First-principles data

According to DFT-r2SCAN, Sc4AlN2S in P-6m2 has an ε<sub>2</sub> at 3 eV excluding the intraband (Drude) term of 6.2 and an ε<sub>2</sub> at 5 eV excluding the intraband (Drude) term of 7.7.